* amorphous In2O3, O atom (bonded to 3 In; 2.79 Å from the defect) at interstitial H (charge +1; as a hydroxyl; nearest metals In at 2.5 Å, In at 2.6 Å, In at 2.7 Å, In at 2.8 Å and In at 3.0 Å): LAK on r2SCAN geometries (remark: such values missed their lab check; a learned potential made the glass) ¹⁷O quadrupolar coupling constant C_Q 4.38 MHz
* amorphous gallium-zinc oxide (1:2 Ga:Zn), O atom (bonded to 1 Ga and 2 Zn at 1.87 to 2.06 Å), non-defective cell, melt-quench realization 7: r2SCAN with semicore states (remark: such values missed their lab check; a learned potential made the glass) ¹⁷O quadrupolar coupling constant C_Q -3.10 MHz
* amorphous Ga2O3, O atom (bonded to 3 Ga at 1.84 to 2.18 Å), defect-free, quenched sample 8: LAK on r2SCAN geometries (remark: such values missed their lab check; a learned potential made the glass) ¹⁷O quadrupolar coupling constant C_Q 5.21 MHz
* amorphous indium-gallium oxide (1:2 In:Ga), O atom (bonded to 2 Ga; to 1 In and 2 Ga without the defect; 1.55 Å from the defect) at interstitial H (charge -1; as a hydroxyl; nearest metals Ga at 2.4 Å, Ga at 2.5 Å, Ga at 2.5 Å, In at 2.9 Å and Ga at 3.2 Å): LAK on r2SCAN geometries (remark: such values missed their lab check; a learned potential made the glass; metals trap two of the electrons, and in HSE06 such forms are almost never as stable as charge +1) ¹⁷O quadrupolar coupling constant C_Q 3.96 MHz
* amorphous In-Ga oxide (In:Ga = 1:1), O atom (bonded to 1 In and 2 Ga at 1.83 to 2.10 Å), defect-free, quenched sample 7: LAK on r2SCAN geometries (remark: such values missed their lab check; a learned potential made the glass) ¹⁷O quadrupolar coupling constant C_Q 4.82 MHz
* amorphous indium-zinc oxide (1:1 In:Zn), O atom (bonded to 2 In and 2 Zn; 3.82 Å from the defect) at interstitial H (charge +1; as a hydroxyl; nearest metals Zn at 2.3 Å, Zn at 2.3 Å, Zn at 2.6 Å, In at 2.6 Å and In at 2.8 Å): r²SCAN (remark: such values missed their lab check; a learned potential made the glass) ¹⁷O quadrupolar coupling constant C_Q 3.44 MHz, asymmetry parameter η of the electric field gradient tensor 0.51
* non-crystalline In–Ga–Zn oxide with [In]:[Ga]:[Zn] = 5:1:6, O atom (bonded to 1 Ga and 3 Zn; 2.93 Å from the defect) at an O vacancy (charge +2; the missing O was bonded to 1 In, 1 Ga and 2 Zn; nearest metals Zn at 1.9 Å, Zn at 2.2 Å, Ga at 2.4 Å, In at 2.6 Å and Zn at 3.1 Å): r²SCAN (remark: such values missed their lab check; a learned potential made the glass) ¹⁷O quadrupolar coupling constant C_Q -3.15 MHz, asymmetry parameter η of the electric field gradient tensor 0.81
* amorphous In-Ga-Zn oxide (In:Ga:Zn = 2:3:1), O atom (bonded to 2 Ga and 1 Zn at 1.80 to 1.93 Å), defect-free, quenched sample 5: r2SCAN with semicore states (remark: such values missed their lab check; a learned potential made the glass) ¹⁷O quadrupolar coupling constant C_Q 5.31 MHz
* amorphous InGaZnO$_{4}$ generated with a cooling rate of 3 K/ps, O atom (bonded to 2 In and 1 Ga; 2.90 Å from the defect) at an O vacancy holding two H (charge +2; as one H on metal and a hydroxyl; the missing O was bonded to 2 In and 2 Zn; nearest metals In at 2.1 Å, In at 2.1 Å, Zn at 2.2 Å, Zn at 2.5 Å and Ga at 3.4 Å): LAK on r2SCAN geometries (remark: such values missed their lab check; a learned potential made the glass) ¹⁷O quadrupolar coupling constant C_Q 4.68 MHz
* amorphous gallium-zinc oxide (5:1 Ga:Zn), O atom (bonded to 2 Ga and 1 Zn; 3.08 Å from the defect) at an O vacancy with one H 2.1 Å away (charge -1; as H on metal; the missing O was bonded to 3 Ga; the metals nearest to the vacant site are Ga at 1.5 Å, Ga at 1.7 Å, Ga at 2.5 Å, Ga at 3.5 Å and Zn at 3.5 Å): r²SCAN (remark: such values missed their lab check; a learned potential made the glass; metals trap two of the electrons) ¹⁷O quadrupolar coupling constant C_Q 5.03 MHz, asymmetry parameter η of the electric field gradient tensor 0.47
* amorphous indium-gallium oxide (3:1 In:Ga), O atom (bonded to 4 In; 3.36 Å from the defect) at an O vacancy (charge 0; the missing O was bonded to 3 In and 1 Ga; nearest metals Ga at 1.6 Å, In at 2.0 Å, In at 2.3 Å, In at 2.7 Å and Ga at 3.4 Å): r²SCAN (remark: such values missed their lab check; a learned potential made the glass; it may ionize in a larger cell) ¹⁷O quadrupolar coupling constant C_Q -2.34 MHz, asymmetry parameter η of the electric field gradient tensor 0.64
* amorphous indium-gallium oxide (1:5 In:Ga), O atom (of a hydroxyl; neighbours Ga at 1.97 Å (which has 5 O), Ga at 2.09 Å (5 O), Ga at 2.25 Å (5 O); H at 0.964 Å; 0.96 Å from the defect) at interstitial H (charge -1; as a hydroxyl; nearest metals Ga at 2.6 Å, Ga at 2.6 Å, Ga at 2.8 Å, Ga at 2.8 Å and In at 3.0 Å): HSE06 on r2SCAN geometries (remark: such values missed their lab check; a learned potential made the glass; the structure isn't a minimum in HSE06; metals trap two of the electrons, and in HSE06 such forms are almost never as stable as charge +1; includes a lasting rearrangement of the glass) ¹⁷O quadrupolar coupling constant C_Q -6.97 MHz, asymmetry parameter η of the electric field gradient tensor 0.51
* amorphous gallium-zinc oxide (1:1 Ga:Zn), O atom (of a hydroxyl; neighbours Ga at 2.02 Å (which has 6 O), Zn at 2.11 Å (3 O), Zn at 2.12 Å (4 O); H at 0.983 Å; 0.98 Å from the defect) at interstitial H (charge -1; as a hydroxyl; nearest metals Zn at 2.2 Å, Zn at 2.3 Å, Ga at 2.4 Å, Ga at 2.5 Å and Zn at 2.6 Å): LAK on r2SCAN geometries (remark: such values missed their lab check; a learned potential made the glass; metals trap two of the electrons; includes a lasting rearrangement of the glass; the sign means little, as η is near 1) ¹⁷O quadrupolar coupling constant C_Q 5.12 MHz, asymmetry parameter η of the electric field gradient tensor 0.97
* non-crystalline In–Ga–Zn oxide with [In]:[Ga]:[Zn] = 2:1:2, O atom (bonded to 1 In, 1 Ga and 2 Zn at 1.88 to 2.22 Å), non-defective cell, melt-quench realization 6: r2SCAN with semicore states (remark: such values missed their lab check; a learned potential made the glass) ¹⁷O quadrupolar coupling constant C_Q -1.00 MHz
* non-crystalline In–Ga–Zn oxide with [In]:[Ga]:[Zn] = 3:1:1, O atom (bonded to 2 In and 1 Ga; 3.58 Å from the defect) at an O vacancy (charge +2; the missing O was bonded to 3 In and 1 Zn; nearest metals Zn at 2.1 Å, In at 2.3 Å, In at 2.4 Å, In at 2.6 Å and Ga at 3.8 Å): HSE06 on r2SCAN geometries (remark: such values missed their lab check; a learned potential made the glass) ¹⁷O quadrupolar coupling constant C_Q 5.42 MHz
* non-crystalline In–Ga–Zn oxide with [In]:[Ga]:[Zn] = 1:3:6, O atom (bonded to 1 Ga and 3 Zn; 3.36 Å from the defect) at an O vacancy with one H 4.0 Å away (charge -1; as H on metal; the missing O was bonded to 2 Ga and 2 Zn; the metals nearest to the vacant site are Ga at 1.3 Å, Zn at 1.8 Å, Zn at 2.0 Å, Zn at 3.1 Å and Ga at 3.6 Å): r²SCAN (remark: such values missed their lab check; a learned potential made the glass; metals trap two of the electrons, and in HSE06 such forms are almost never as stable as charge +1; includes a lasting rearrangement of the glass) ¹⁷O quadrupolar coupling constant C_Q 2.53 MHz, asymmetry parameter η of the electric field gradient tensor 0.75
* amorphous Ga-Zn oxide (Ga:Zn = 2:1), O atom (bonded to 2 Ga and 1 Zn; 1.66 Å from the defect) at an O vacancy with two H 3.4 and 5.8 Å away (charge +2; as one H on metal and a hydroxyl; the missing O was bonded to 2 Ga and 1 Zn; the metals nearest to the vacant site are Ga at 1.7 Å, Ga at 2.0 Å, Zn at 2.2 Å, Ga at 3.3 Å and Zn at 3.4 Å): HSE06 on r2SCAN geometries (remark: such values missed their lab check; a learned potential made the glass; includes a lasting rearrangement of the glass) ¹⁷O quadrupolar coupling constant C_Q 5.87 MHz
* non-crystalline In–Ga–Zn oxide with [In]:[Ga]:[Zn] = 1:2:1, O atom (bonded to 1 In and 2 Zn; 2.71 Å from the defect) at interstitial H (charge -1; as a hydroxyl; nearest metals Ga at 2.5 Å, In at 2.7 Å, In at 3.0 Å, Ga at 3.1 Å and Zn at 3.1 Å): LAK on r2SCAN geometries (remark: such values missed their lab check; a learned potential made the glass; it may ionize in a larger cell; metals trap two of the electrons, and in HSE06 such forms are almost never as stable as charge +1) ¹⁷O quadrupolar coupling constant C_Q 4.98 MHz
* non-crystalline In–Ga–Zn oxide with [In]:[Ga]:[Zn] = 1:4:1, O atom (bonded to 2 Ga and 1 Zn at 1.79 to 1.96 Å), non-defective cell, melt-quench realization 7: r2SCAN with semicore states (remark: such values missed their lab check; a learned potential made the glass) ¹⁷O quadrupolar coupling constant C_Q 5.15 MHz
* non-crystalline In–Ga–Zn oxide with [In]:[Ga]:[Zn] = 3:2:1, O atom (bonded to 2 In, 1 Ga and 1 Zn; 2.77 Å from the defect) at an O vacancy with one H 2.0 Å away (charge -1; as H on metal; the missing O was bonded to 3 In and 1 Ga; the metals nearest to the vacant site are Ga at 1.8 Å, In at 1.8 Å, In at 2.2 Å, In at 2.4 Å and Ga at 3.8 Å): r²SCAN (remark: such values missed their lab check; a learned potential made the glass; it may ionize in a larger cell; metals trap two of the electrons, and in HSE06 such forms are almost never as stable as charge +1) ¹⁷O quadrupolar coupling constant C_Q -2.46 MHz, asymmetry parameter η of the electric field gradient tensor 0.27
* amorphous gallium-zinc oxide (1:5 Ga:Zn), O atom (bonded to 4 Zn; 2.70 Å from the defect) at an O vacancy holding one H (charge -1; as H on metal; the missing O was bonded to 1 Ga and 2 Zn; nearest metals Ga at 1.5 Å, Zn at 1.5 Å, Zn at 1.9 Å, Zn at 3.1 Å and Zn at 3.2 Å): r²SCAN (remark: such values missed their lab check; a learned potential made the glass; it may ionize in a larger cell; metals trap two of the electrons, and in HSE06 such forms are almost never as stable as charge +1) ¹⁷O quadrupolar coupling constant C_Q 2.00 MHz, asymmetry parameter η of the electric field gradient tensor 0.31
* amorphous In-Zn oxide (In:Zn = 1:3), O atom (bonded to 1 In and 3 Zn at 1.92 to 2.16 Å), defect-free, quenched sample 6: r2SCAN with semicore states (remark: such values missed their lab check; a learned potential made the glass; the sign means little, as η is near 1) ¹⁷O quadrupolar coupling constant C_Q 2.49 MHz
* amorphous indium-zinc oxide (1:2 In:Zn), O atom (bonded to 4 Zn; 3.50 Å from the defect) at an O vacancy with one H 2.4 Å away (charge -1; as H on metal; the missing O was bonded to 2 In and 2 Zn; the metals nearest to the vacant site are In at 1.8 Å, Zn at 2.2 Å, In at 2.4 Å, Zn at 2.4 Å and Zn at 3.5 Å): HSE06 on r2SCAN geometries (remark: such values missed their lab check; a learned potential made the glass; it may ionize in a larger cell; metals trap two of the electrons, and in HSE06 such forms are almost never as stable as charge +1) ¹⁷O quadrupolar coupling constant C_Q 4.00 MHz
* amorphous In-Zn oxide (In:Zn = 5:1), O atom (bonded to 3 In and 1 Zn; 3.71 Å from the defect) at an O vacancy (charge 0; the missing O was bonded to 3 In; nearest metals In at 1.8 Å, In at 1.9 Å, In at 2.2 Å, Zn at 3.4 Å and Zn at 3.5 Å): LAK on r2SCAN geometries (remark: such values missed their lab check; a learned potential made the glass; it may ionize in a larger cell; includes a lasting rearrangement of the glass) ¹⁷O quadrupolar coupling constant C_Q 1.79 MHz